First-principles data

With HSE06+D3(BJ), we obtain for CrCuSi2Te6 in R3, rhombohedral a density of electronic states g(E) within roughly 0.4 eV on either side of the Fermi level of 0.340 states/eV per atom, a spin polarisation in the vicinity of the Fermi level of 1.82 %, a largest single-site spin moment (m_max) of 3.318 Bohr magnetons and an energy relative to the composition-weighted average of CrSiTe3 and CuSiTe3 in their R-3 forms of 27.24 meV per atom.